First-principles data

YAl3N4 [No. 8], substitutional Rh on the Y site, ordered structure, atoms exchanged with the bulk elements by rev-vdW-DF2 with HSE06 band edges (remark: not checked against measurements) -> defect formation energy with E_F halfway between the VBM and CBM 4.57 eV, preferred defect charge q with the electron chemical potential at mid-gap 0.00 e
GaAl3P4 [No. 215], substitutional Sc on the Ga site, ordered structure, atoms exchanged with the bulk elements by HSE06 hybrid DFT (remark: a hybrid suits this metal reservoir poorly; not checked against measurements) -> defect formation energy with E_F halfway between the VBM and CBM -0.74 eV, preferred defect charge q with the electron chemical potential at mid-gap 0.00 e, formation energy at the VBM for charge state 0 -0.74 eV
Ga3AlP4 [P-43m], Ti on Al's site, an ordered alloy, with the pure elements as reservoirs by rev-vdW-DF2 with HSE06 band edges (remark: not checked against measurements) -> defect formation energy with E_F halfway between the VBM and CBM 1.20 eV, preferred defect charge q with the electron chemical potential at mid-gap 0.00 e
MgZnO2 [No. 26], substitutional Mo on the Mg site, ordered structure, atoms exchanged with the bulk elements by r2SCAN with HSE06 band edges (remark: an unsure finite-size correction; not checked against measurements) -> defect formation energy with E_F halfway between the VBM and CBM 2.60 eV, preferred defect charge q with the electron chemical potential at mid-gap 2 e